First-principles data

gas-phase dissociative ionization e⁻ + Nb(NtBu)F2 → Nb(NtBu)F⁺ + F + 2 e⁻ by PBE0-D3(BJ)//ωB97X-D3(BJ) (remark: not checked against measurements) → E_th (thermochemical, 0 K) 13.10 eV
the gas-phase reaction Bi(nPr)3 → Bi(nPr)2 + nPr by r²SCAN-D4//PBE0-D3(BJ) (remark: not checked against measurements) → bond dissociation enthalpy at 298 K 181.1 kJ/mol